First-principles data

Task: estimate the LAK on r2SCAN geometries result for an O atom (bonded to 2 In and 1 Ga; 3.88 Å from the defect) at interstitial H (charge -1; as a hydroxyl; nearest metals In at 2.6 Å, In at 2.7 Å, In at 2.8 Å, In at 2.9 Å and In at 3.1 Å) in amorphous In-Ga oxide (In:Ga = 3:1) (remark: such values missed their lab check; a learned potential made the glass; it may ionize in a larger cell; metals trap two of the electrons, and in HSE06 such forms are almost never as stable as charge +1).
Answer: quadrupole coupling C_Q of ¹⁷O 5.07 MHz

Q: What does HSE06 on r2SCAN geometries give for an O atom (bonded to 2 Ga and 2 Zn; to 1 In, 2 Ga and 2 Zn without the defect; 2.69 Å from the defect) at an O vacancy holding one H (charge -1; as H on metal; the missing O was bonded to 1 In and 3 Ga; nearest metals Ga at 2.0 Å, Ga at 2.2 Å, Ga at 2.5 Å, In at 2.5 Å and In at 2.9 Å) in InGaZnO₄ in the amorphous phase (remark: such values missed their lab check; a learned potential made the glass; metals trap two of the electrons, and in HSE06 such forms are almost never as stable as charge +1)?
A: The quadrupole coupling C_Q of ¹⁷O is -2.30 MHz.